Computed values

Q: What does HSE06 give for a carbon-for-nitrogen substitution in Zr$_6$N in No. 12 (on 1 of 4 sublattice sites)?
A: The DOS near E$_F$ (about ±0.4 eV) is 0.579 states/eV per atom.